Simulation summary

- GaMe3 adsorbed on diamond(111), with one H on each top C atom, molecular adsorption, coverage 1.14 nm⁻²: r2SCAN+rVV10 energy cost of deforming the surface to its adsorbed geometry 0.00 eV, deformation energy of the adsorbate 0.02 eV, interaction energy of the deformed adsorbate and surface -0.48 eV, Ec^nl contribution to E_ads -0.33 eV
- SiH(NMe2)3 adsorbed on bare monoclinic HfO2(001), molecular adsorption, coverage 0.95 nm⁻²: r2SCAN+rVV10 (remark: the surface is metastable, as it has a lower form; at best metastable, as a reacted form is lower in r2SCAN+rVV10; a bond of the surface opens) energy cost of deforming the surface to its adsorbed geometry 1.98 eV, deformation energy of the adsorbate 4.14 eV, interaction energy of the deformed adsorbate and surface -8.66 eV, Ec^nl contribution to E_ads -0.86 eV
- W(NtBu)2(NMe2)2 adsorbed on bare AlN(10-10), molecular adsorption, coverage 0.59 nm⁻²: r2SCAN+rVV10 (remark: at best metastable, as a reacted form is lower in r2SCAN+rVV10) energy cost of deforming the surface to its adsorbed geometry 0.72 eV, deformation energy of the adsorbate 2.72 eV, interaction energy of the deformed adsorbate and surface -8.27 eV, Ec^nl contribution to E_ads -1.13 eV
- acetylacetone (enol) adsorbed on bare zinc-blende ZnS(110), molecular adsorption, coverage 0.82 nm⁻²: r2SCAN+rVV10 energy cost of deforming the surface to its adsorbed geometry 0.17 eV, deformation energy of the adsorbate 0.06 eV, interaction energy of the deformed adsorbate and surface -1.34 eV, Ec^nl contribution to E_ads -0.38 eV
- GaEt3 adsorbed on Si(111), with one Cl on each top Si atom, molecular adsorption, coverage 0.87 nm⁻²: r2SCAN+rVV10 energy cost of deforming the surface to its adsorbed geometry 0.00 eV, deformation energy of the adsorbate 0.00 eV, interaction energy of the deformed adsorbate and surface -0.52 eV, Ec^nl contribution to E_ads -0.38 eV
- MoO2Cl2 adsorbed on fluorinated anatase TiO2(001), with 4.7 terminal F per nm², coverage 0.78 per nm², intact: r2SCAN+rVV10 (remark: the real surface's reconstruction is left out) energy cost of deforming the surface to its adsorbed geometry 1.36 eV, deformation energy of the adsorbate 1.57 eV, interaction energy of the deformed adsorbate and surface -4.38 eV, Ec^nl contribution to E_ads -0.48 eV, change in vibrational zero-point energy (ZPE) due to adsorption 0.04 eV, largest harmonic wavenumber of the adsorbed species 1039 1/cm
- EtSH adsorbed on β-Si3N4(0001) with 6.0 Cl and 6.0 NH per nm², molecular adsorption, coverage 0.67 nm⁻²: r2SCAN+rVV10 energy cost of deforming the surface to its adsorbed geometry 0.00 eV, deformation energy of the adsorbate 0.00 eV, interaction energy of the deformed adsorbate and surface -0.28 eV, Ec^nl contribution to E_ads -0.18 eV
- Ti(OiPr)4 adsorbed on bare Pd(111), molecular adsorption, coverage 0.61 nm⁻²: r2SCAN+rVV10 energy cost of deforming the surface to its adsorbed geometry 0.08 eV, deformation energy of the adsorbate 0.47 eV, interaction energy of the deformed adsorbate and surface -3.06 eV, Ec^nl contribution to E_ads -1.33 eV
- PH3 on Ge(100)-(2×1) where every dimer carries one SH on one atom and one H on the other, the SH always on the same side of the row, molecular adsorption, coverage 0.78 nm⁻²: r2SCAN+rVV10 energy cost of deforming the surface to its adsorbed geometry 0.03 eV, deformation energy of the adsorbate 0.00 eV, interaction energy of the deformed adsorbate and surface -0.26 eV, Ec^nl contribution to E_ads -0.15 eV, change in vibrational zero-point energy (ZPE) due to adsorption 0.04 eV, largest harmonic wavenumber of the adsorbed species 2408 1/cm
- SiH(NMe2)3 adsorbed on bare wurtzite ZnO(10-10), coverage 0.75 per nm², intact: r2SCAN+rVV10 (remark: partly dissociated, with a bond stretched by over 18%; at best metastable, as a reacted form is lower in r2SCAN+rVV10) energy cost of deforming the surface to its adsorbed geometry 1.28 eV, deformation energy of the adsorbate 4.35 eV, interaction energy of the deformed adsorbate and surface -8.08 eV, Ec^nl contribution to E_ads -0.81 eV
- SiH2(NEt2)2 adsorbed on a free monolayer of WS2, coverage 0.72 per nm², intact: r2SCAN+rVV10 energy cost of deforming the surface to its adsorbed geometry 0.00 eV, deformation energy of the adsorbate 0.07 eV, interaction energy of the deformed adsorbate and surface -0.74 eV, Ec^nl contribution to E_ads -0.60 eV
- SiHMe3 adsorbed on bare Ni(111), coverage 1.20 per nm², intact: r2SCAN+rVV10 (remark: at best metastable, as a reacted form is lower in r2SCAN+rVV10) energy cost of deforming the surface to its adsorbed geometry 0.00 eV, deformation energy of the adsorbate 0.01 eV, interaction energy of the deformed adsorbate and surface -0.50 eV, Ec^nl contribution to E_ads -0.36 eV
- (benzene)(1,3-cyclohexadiene)ruthenium adsorbed on bare θ-TaN(0001), ending in Ta, molecular adsorption, coverage 1.12 nm⁻²: r2SCAN+rVV10 (remark: the program warned about an electronic state; partly dissociated, with a bond stretched by over 18%; the surface is metastable, as it has a lower form) energy cost of deforming the surface to its adsorbed geometry 0.42 eV, deformation energy of the adsorbate 11.18 eV, interaction energy of the deformed adsorbate and surface -17.96 eV
- Ti(OiPr)4 adsorbed on amorphous Al2O3 with 7.2 F per nm², molecular adsorption, coverage 0.45 nm⁻²: r2SCAN+rVV10 (remark: one small patch, and a learned potential made the glass; the surface is metastable, as it has a lower form; a bond of the surface opens) energy cost of deforming the surface to its adsorbed geometry 3.49 eV, deformation energy of the adsorbate 1.73 eV, interaction energy of the deformed adsorbate and surface -8.19 eV, Ec^nl contribution to E_ads -0.96 eV
- BuSH adsorbed on bare monoclinic ZrO2(-111), molecular adsorption, coverage 0.75 nm⁻²: r2SCAN+rVV10 (remark: at best metastable, as a reacted form is lower in r2SCAN+rVV10) energy cost of deforming the surface to its adsorbed geometry 0.16 eV, deformation energy of the adsorbate 0.06 eV, interaction energy of the deformed adsorbate and surface -1.48 eV, Ec^nl contribution to E_ads -0.44 eV
- RuCp2 adsorbed on bare TaC(100), coverage 0.78 per nm², intact: r2SCAN+rVV10 (remark: partly dissociated, with a bond stretched by over 18%) energy cost of deforming the surface to its adsorbed geometry 0.61 eV, deformation energy of the adsorbate 4.88 eV, interaction energy of the deformed adsorbate and surface -6.51 eV, Ec^nl contribution to E_ads -0.87 eV
- dimethylamine, (CH3)2NH, on the bare Nb (110) face, molecular adsorption, coverage 0.81 nm⁻²: r2SCAN+rVV10 energy cost of deforming the surface to its adsorbed geometry 0.19 eV, deformation energy of the adsorbate 0.03 eV, interaction energy of the deformed adsorbate and surface -1.51 eV, Ec^nl contribution to E_ads -0.30 eV
- SiHCl3/InP(110) adsorption system with a bare substrate, molecular adsorption, coverage 0.68 nm⁻²: r2SCAN+rVV10 (remark: at best metastable, as a reacted form is lower in r2SCAN+rVV10) energy cost of deforming the surface to its adsorbed geometry 0.51 eV, deformation energy of the adsorbate 3.04 eV, interaction energy of the deformed adsorbate and surface -4.12 eV, Ec^nl contribution to E_ads -0.40 eV, change in vibrational zero-point energy (ZPE) due to adsorption 0.02 eV, largest harmonic wavenumber of the adsorbed species 2059 1/cm
- TiCp(NMe2)3 adsorbed on bare C54-TiSi2(001), molecular adsorption, coverage 0.64 nm⁻²: r2SCAN+rVV10 (remark: partly dissociated, with a bond stretched by over 18%; the thin slab distorts; the surface is metastable, as it has a lower form; at best metastable, as a reacted form is lower in r2SCAN+rVV10; a bond of the surface opens) energy cost of deforming the surface to its adsorbed geometry 2.19 eV, deformation energy of the adsorbate 4.18 eV, interaction energy of the deformed adsorbate and surface -8.10 eV, Ec^nl contribution to E_ads -1.02 eV
- SiHCl3 on the clean Ti-terminated TiN(111) surface, molecular adsorption, coverage 1.08 nm⁻²: r2SCAN+rVV10 (remark: the slab's magnetism is unchecked; the slab's magnetism is probably much exaggerated; at best metastable, as a reacted form is lower in r2SCAN+rVV10) energy cost of deforming the surface to its adsorbed geometry 0.04 eV, deformation energy of the adsorbate 0.02 eV, interaction energy of the deformed adsorbate and surface -0.77 eV, Ec^nl contribution to E_ads -0.46 eV, change in vibrational zero-point energy (ZPE) due to adsorption -0.01 eV, largest harmonic wavenumber of the adsorbed species 2238 1/cm
- B2H6 adsorbed on a free monolayer of WSe2, coverage 0.66 per nm², intact: r2SCAN+rVV10 energy cost of deforming the surface to its adsorbed geometry 0.00 eV, deformation energy of the adsorbate 0.00 eV, interaction energy of the deformed adsorbate and surface -0.22 eV, Ec^nl contribution to E_ads -0.16 eV
- NF3 adsorbed on the hydroxylated (010) surface of β-Ga2O3 bearing 5.8 terminal OH/nm² and 5.8 bridging OH/nm², molecular adsorption, coverage 0.73 nm⁻²: r2SCAN+rVV10 (remark: at best metastable, as a reacted form is lower in r2SCAN+rVV10) energy cost of deforming the surface to its adsorbed geometry 0.04 eV, deformation energy of the adsorbate 0.01 eV, interaction energy of the deformed adsorbate and surface -0.42 eV, Ec^nl contribution to E_ads -0.21 eV, change in vibrational zero-point energy (ZPE) due to adsorption 0.02 eV, largest harmonic wavenumber of the adsorbed species 1053 1/cm
- (2,4-dimethylpentadienyl)(ethylcyclopentadienyl)ruthenium adsorbed on bare Mo(110), molecular adsorption, coverage 0.89 nm⁻²: r2SCAN+rVV10 (remark: partly dissociated, with a bond stretched by over 18%) energy cost of deforming the surface to its adsorbed geometry 0.33 eV
- atomic N adsorbed on GaN(10-10), with one F on each top Ga and one H on each top N, coverage of 1.01 nm⁻²: r2SCAN+rVV10 (remark: at best metastable, as a reacted form is lower in r2SCAN+rVV10; a bond of the surface opens) energy cost of deforming the surface to its adsorbed geometry 2.46 eV, interaction energy of the deformed adsorbate and surface -3.49 eV, Ec^nl contribution to E_ads -0.11 eV, change in vibrational zero-point energy (ZPE) due to adsorption 0.10 eV, largest harmonic wavenumber of the adsorbed species 1132 1/cm